Computed values

## orthorhombic Ba1 S3 Te1 (Pnma)
AMSET without the carriers' screening of phonons (r2SCAN's bands fitted to HSE06's, with spin-orbit coupling) results
μ_p at 600 K from AMSET: 2 cm²/Vs
maximum p-type power factor at 600 K from AMSET: 3.5 μW/(cm K²)
AMSET thermopower at 600 K for 10¹⁹ cm⁻³ hole doping: 501 uV/K
dimensionless figure of merit at 600 K, optimized over hole concentration, for an assumed phonon thermal conductivity: 0.19
μ_h (AMSET, 600 K, second-best axis): 2 cm²/Vs
intrinsic hole–polar-phonon scattering rate at 600 K: 571.2 per ps

## wurtzite-derived orthorhombic zinc tin nitride (Pna21), temperature: 600, carriers: holes, doping: 19
AMSET, without screening, in r2SCAN with spin-orbit coupling results
μ_p at 600 K from AMSET: 9 cm²/Vs
AMSET thermopower at 600 K for 10¹⁹ cm⁻³ hole doping: 481 uV/K
maximum p-type power factor at 600 K from AMSET: 16.2 μW/(cm K²)

## monoclinic Cu2 Ga2 S1 Se3 (C2)
AMSET without the carriers' screening of phonons (r2SCAN's bands fitted to HSE06's, with spin-orbit coupling) results
μ_p at 600 K from AMSET: 34 cm²/Vs
maximum p-type power factor at 600 K from AMSET: 26.0 μW/(cm K²)
AMSET thermopower at 600 K for 10¹⁹ cm⁻³ hole doping: 414 uV/K
dimensionless figure of merit at 600 K, optimized over hole concentration, for an assumed phonon thermal conductivity: 0.76
μ_h (AMSET, 600 K, second-best axis): 28 cm²/Vs
intrinsic hole–polar-phonon scattering rate at 600 K: 68.7 per ps

## RbGe3As3 (Pnma)
AMSET without the carriers' screening of phonons (r2SCAN's bands fitted to HSE06's, with spin-orbit coupling) results
μ_p at 600 K from AMSET: 5 cm²/Vs
maximum p-type power factor at 600 K from AMSET: 7.7 μW/(cm K²)
AMSET thermopower at 600 K for 10¹⁹ cm⁻³ hole doping: 492 uV/K
dimensionless figure of merit at 600 K, optimized over hole concentration, for an assumed phonon thermal conductivity: 0.37
μ_h (AMSET, 600 K, second-best axis): 5 cm²/Vs
intrinsic hole–polar-phonon scattering rate at 600 K: 184.4 per ps

## Sr-åkermanite (distrontium magnesium disilicate) (P-421m)
AMSET without the carriers' screening of phonons (r2SCAN's bands fitted to HSE06's, with spin-orbit coupling) results
μ_p at 600 K from AMSET: 0.0 cm²/Vs
maximum p-type power factor at 600 K from AMSET: 1.4 μW/(cm K²)
AMSET thermopower at 600 K for 10¹⁹ cm⁻³ hole doping: 595 uV/K
dimensionless figure of merit at 600 K, optimized over hole concentration, for an assumed phonon thermal conductivity: 0.08
μ_h (AMSET, 600 K, second-best axis): 0.0 cm²/Vs
intrinsic hole–polar-phonon scattering rate at 600 K: 1272.7 per ps

## monoclinic Ni3 O8 Zn2 (C2/m)
AMSET without the carriers' screening of phonons (r2SCAN's bands fitted to HSE06's, with spin-orbit coupling) results
μ_p at 600 K from AMSET: 2 cm²/Vs
maximum p-type power factor at 600 K from AMSET: 7.5 μW/(cm K²)
AMSET thermopower at 600 K for 10¹⁹ cm⁻³ hole doping: 592 uV/K
dimensionless figure of merit at 600 K, optimized over hole concentration, for an assumed phonon thermal conductivity: 0.40
μ_h (AMSET, 600 K, second-best axis): 1 cm²/Vs
intrinsic hole–polar-phonon scattering rate at 600 K: 219.3 per ps

## chalcopyrite CuBSe2 (I-42d)
AMSET without the carriers' screening of phonons (r2SCAN's bands fitted to HSE06's, with spin-orbit coupling) results
μ_p at 600 K from AMSET: 99 cm²/Vs
maximum p-type power factor at 600 K from AMSET: 25.0 μW/(cm K²)
AMSET thermopower at 600 K for 10¹⁹ cm⁻³ hole doping: 355 uV/K
dimensionless figure of merit at 600 K, optimized over hole concentration, for an assumed phonon thermal conductivity: 0.66
μ_h (AMSET, 600 K, second-best axis): 92 cm²/Vs
intrinsic hole–polar-phonon scattering rate at 600 K: 27.9 per ps

## defect chalcopyrite zinc gallium sulfide
AMSET without the carriers' screening of phonons (r2SCAN's bands fitted to HSE06's, with spin-orbit coupling) results
μ_p at 600 K from AMSET: 7 cm²/Vs
maximum p-type power factor at 600 K from AMSET: 15.4 μW/(cm K²)
AMSET thermopower at 600 K for 10¹⁹ cm⁻³ hole doping: 511 uV/K
dimensionless figure of merit at 600 K, optimized over hole concentration, for an assumed phonon thermal conductivity: 0.61
μ_h (AMSET, 600 K, second-best axis): 7 cm²/Vs
intrinsic hole–polar-phonon scattering rate at 600 K: 208.8 per ps

## Cu2BeSnTe4 (I-4)
AMSET without the carriers' screening of phonons (r2SCAN's bands fitted to HSE06's, with spin-orbit coupling) results
μ_p at 600 K from AMSET: 168 cm²/Vs
AMSET thermopower at 600 K for 10¹⁹ cm⁻³ hole doping: 343 uV/K
μ_h (AMSET, 600 K, second-best axis): 161 cm²/Vs
intrinsic hole–polar-phonon scattering rate at 600 K: 20.6 per ps
Fröhlich scattering fraction for holes in the impurity-free crystal at 600 K: 85 %
AMSET p-type PF_best/PF_worst at 600 K and the optimal doping for the best axis: 1.0

## orthorhombic Cu2 S3 Si1 (Cmc21)
AMSET without the carriers' screening of phonons (r2SCAN's bands fitted to HSE06's, with spin-orbit coupling) results
μ_p at 600 K from AMSET: 30 cm²/Vs
maximum p-type power factor at 600 K from AMSET: 14.3 μW/(cm K²)
AMSET thermopower at 600 K for 10¹⁹ cm⁻³ hole doping: 417 uV/K
dimensionless figure of merit at 600 K, optimized over hole concentration, for an assumed phonon thermal conductivity: 0.60
μ_h (AMSET, 600 K, second-best axis): 29 cm²/Vs
intrinsic hole–polar-phonon scattering rate at 600 K: 59.0 per ps

## orthorhombic Cd3 Se1 Te2 (Imm2), temperature: 600, bands: hse06, carriers: holes, doping: 19
AMSET without the carriers' screening of phonons (r2SCAN's bands fitted to HSE06's, with spin-orbit coupling) results
μ_p at 600 K from AMSET: 18 cm²/Vs
μ_h (AMSET, 600 K, second-best axis): 16 cm²/Vs
Fröhlich scattering fraction for holes in the impurity-free crystal at 600 K: 94 %
intrinsic hole–polar-phonon scattering rate at 600 K: 151.7 per ps
μ_h (p = 10¹⁹ cm⁻³, 600 K, AMSET): 15 cm²/Vs
p-type conductivity at p = 10¹⁹ cm⁻³ and 600 K (AMSET): 25 S/cm

## tetragonal Al4 Sb2 Se1 Sn1 (I-42m)
AMSET without the carriers' screening of phonons (r2SCAN's bands fitted to HSE06's, with spin-orbit coupling) results
μ_p at 600 K from AMSET: 43 cm²/Vs
maximum p-type power factor at 600 K from AMSET: 35.9 μW/(cm K²)
AMSET thermopower at 600 K for 10¹⁹ cm⁻³ hole doping: 435 uV/K
dimensionless figure of merit at 600 K, optimized over hole concentration, for an assumed phonon thermal conductivity: 0.97
μ_h (AMSET, 600 K, second-best axis): 40 cm²/Vs
intrinsic hole–polar-phonon scattering rate at 600 K: 47.0 per ps

## rhombohedral Cd1 Ga1 S1 Sb1 (R3m)
AMSET without the carriers' screening of phonons (r2SCAN's bands fitted to HSE06's, with spin-orbit coupling) results
μ_p at 600 K from AMSET: 128 cm²/Vs
maximum p-type power factor at 600 K from AMSET: 9.1 μW/(cm K²)
AMSET thermopower at 600 K for 10¹⁹ cm⁻³ hole doping: 248 uV/K
dimensionless figure of merit at 600 K, optimized over hole concentration, for an assumed phonon thermal conductivity: 0.42
μ_h (AMSET, 600 K, second-best axis): 187 cm²/Vs
intrinsic hole–polar-phonon scattering rate at 600 K: 52.3 per ps

## Ag4GeO4 (P42/n)
AMSET without the carriers' screening of phonons (r2SCAN's bands fitted to HSE06's, with spin-orbit coupling) results
μ_p at 600 K from AMSET: 5 cm²/Vs
maximum p-type power factor at 600 K from AMSET: 5.6 μW/(cm K²)
AMSET thermopower at 600 K for 10¹⁹ cm⁻³ hole doping: 464 uV/K
dimensionless figure of merit at 600 K, optimized over hole concentration, for an assumed phonon thermal conductivity: 0.30
μ_h (AMSET, 600 K, second-best axis): 5 cm²/Vs
intrinsic hole–polar-phonon scattering rate at 600 K: 224.6 per ps

## tetragonal Cu2 Mg1 Sn1 Te4 (I-42m)
AMSET without the carriers' screening of phonons (r2SCAN's bands fitted to HSE06's, with spin-orbit coupling) results
μ_p at 600 K from AMSET: 99 cm²/Vs
maximum p-type power factor at 600 K from AMSET: 31.3 μW/(cm K²)
AMSET thermopower at 600 K for 10¹⁹ cm⁻³ hole doping: 365 uV/K
dimensionless figure of merit at 600 K, optimized over hole concentration, for an assumed phonon thermal conductivity: 1.04
μ_h (AMSET, 600 K, second-best axis): 96 cm²/Vs
intrinsic hole–polar-phonon scattering rate at 600 K: 30.9 per ps

## NbCoSn (F-43m)
AMSET without the carriers' screening of phonons (r2SCAN's bands fitted to HSE06's, with spin-orbit coupling) results
μ_p at 600 K from AMSET: 24 cm²/Vs
maximum p-type power factor at 600 K from AMSET: 128.5 μW/(cm K²)
AMSET thermopower at 600 K for 10¹⁹ cm⁻³ hole doping: 594 uV/K
dimensionless figure of merit at 600 K, optimized over hole concentration, for an assumed phonon thermal conductivity: 2.74
μ_h (AMSET, 600 K, second-best axis): 24 cm²/Vs
intrinsic hole–polar-phonon scattering rate at 600 K: 58.6 per ps